Simulation summary

According to DFT-r2SCAN, W1 Zn1 Zr2 [P4/mmm, tetragonal] has a zz component of the Zn electric-field-gradient tensor in its principal axis system of -0.83 ×10²¹ V/m², a η of the EFG at Zn of 0.00, a magnitude of the Zn quadrupole coupling constant of 2.45 MHz and a Zn NQR frequency ν$_{NQR}$ (highest line) of 0.736 MHz.

At the DFT-r2SCAN level, B2 Be1 Na2 O5 [C2/c, monoclinic] shows a zz component of the Na electric-field-gradient tensor in its principal axis system of -1.18 ×10²¹ V/m², a η of the EFG at Na of 0.71, a magnitude of the Na quadrupole coupling constant of 2.96 MHz, a Na NQR frequency ν$_{NQR}$ (highest line) of 1.60 MHz, a zz component of the Be electric-field-gradient tensor in its principal axis system of 0.107 ×10²¹ V/m² and a η of the EFG at Be of 0.99.

According to DFT-r2SCAN, Rb$_{2}$(NH$_{3}$)$_{2}$C$_{2}$ [C2/m, monoclinic] has a ΔH$_{f}$ of -0.19 eV atom⁻¹.

According to DFT-r2SCAN, Ni2 Sb3 Te1 [Pm, monoclinic] has a D(E$_{F}$) of 0.42 per eV per atom.

According to DFT-HSE06, I2 Nb1 Se1 Te1 [C2/m, monoclinic] has a calculated min. direct gap of 1.57 eV, a calculated energy gap including spin-orbit interaction of 1.23 eV and a calculated direct gap E$_{g}$,dir with spin-orbit coupling included of 1.53 eV.

At the DFT-r2SCAN level, K2 Na1 O5 Pu1 [Immm, orthorhombic] shows an effective mass of electrons of 4.70 mₑ.

At the DFT-r2SCAN level, Ga3 Ir1 Zr2 [Cm, monoclinic] shows a Zr 4d electron count per atom (filled states) of 3.0, a centroid of the occupied Zr 4d PDOS (E$_{F}$ = 0) of -2.31 eV, an Ir 5d electron count per atom (filled states) of 8.0, a centroid of the occupied Ir 5d PDOS (E$_{F}$ = 0) of -3.02 eV, a Ga 4s electron count per atom (filled states) of 1.0 and a centroid of the occupied Ga 4s PDOS (E$_{F}$ = 0) of -7.27 eV.

At the r2SCAN shifted to the HSE06 gap level, cesium uranyl trinitrate [R$\bar{3}$c, rhombohedral] shows a static refractive index n(0) of 1.63, an optical dielectric constant of 2.65, an index of refraction at 589 nm of 1.65, a long-wavelength Δn of 0.144, a birefringence (λ = 589 nm) of 0.161 and an Abbe number of 38.